DFT results

LaAg$_{2}$BiO$_{2}$Se$_{2}$ [No. 99], hole-type charge carriers by r²SCAN+SOC (remark: The undoped crystal's own electrons and holes change the coefficient by 10 μV/K or more up to 10¹⁸ per cm³ at 600 K and up to 10²⁰ at 900 K, and the second set's often at heavier doping and lower temperature too. Those values, of which some even have their sign reversed, hang on the gap, and on giving electrons and holes the same relaxation time. r2SCAN usually makes a gap too narrow. HSE06 gives these bands a gap of 0.92 eV) → Seebeck coefficient S at room temperature and doping concentration 1e+18 cm⁻³ 651 uV/K, Seebeck coefficient S at room temperature and doping concentration 1e+19 cm⁻³ 454 uV/K, Seebeck coefficient S at room temperature and doping concentration 1e+20 cm⁻³ 263 uV/K, Seebeck coefficient S at room temperature and doping concentration 1e+21 cm⁻³ 98 uV/K